Calculated properties

PBE+D3(BJ) gives a neutral Ti-on-Sn antisite (Ti_Sn) (site 1 of 2) in Ti2Sn2S7Se (P3m1, no. 156) (36-atom cell, from the pure elements) a defect formation energy of -2.12 eV.